First-principles data

formula & symmetry & functional & hole effective mass (harmonic mean over directions) [m₀] & G$_{H}$ [GPa] & modulus of elasticity (Hill average) [GPa] & ν (Hill average) & longitudinal sound velocity v$_{l}$ (polycrystalline) [km s⁻¹] \\
\hline
ZrGeO4 & Cmmm & GGA-PBEsol & 1.696 & 107.3 & 276.6 & 0.288 & 7.982 \\